DFT results

[r2SCAN meta-GGA] Li2AcV2O6 (I4/mmm): largest atomic magnetic moment = 0.78 Bohr magnetons, μ_0M_s = 0.00 T, Fermi-level spin polarization magnitude = 0.00 %, energetic preference for ferromagnetism over the lowest-lying alternative ordering = -24 meV per magnetic atom
[r²SCAN+U] CaCuMn₂Tc₄O₁₂ (Immm, No. 71): magnetization M = 0.00 μB/atom
[r²SCAN+rVV10] chromium niobium nitride (Cr₂NbN₂) (P-3, No. 147): density = 6.60 g/cm³, E_hull (compound itself excluded from the hull) = 311 meV/atom, atomisation energy per atom = 5.40 eV/atom, N(EF) = 0.27 per eV per atom
[r2SCAN meta-GGA] GaAl3O6 (P-1): heat of formation = -2.99 eV/atom